Calculated properties

lanthanum aluminate (LaAlO3) (space group Imma) | DFT-PBEsol (remark: doubtful: it includes the strain energy of another functional's geometry) | ΔE relative to I4/mcm -0.20 meV per atom